Calculated properties

crystal, symmetry, system, method, cell volume per atom [Å3/atom]
TaVAl6, Cmmm, -1% equibiaxial strain in (010), r2SCAN meta-GGA, 14.8